Simulation summary

With HSE06, we obtain for BaSe2S (space group P21) a computed E_gap of 2.09 eV.